Computed values

CoPdZnZr in F$\bar{4}$3m; DFT (r2SCAN); volume-normalised absorption cross-section of a small spherical particle in water over 400–700 nm: 15 μm²/μm³; volume-normalised absorption cross-section of a small spherical particle in water over 700–1350 nm: 6.0 μm²/μm³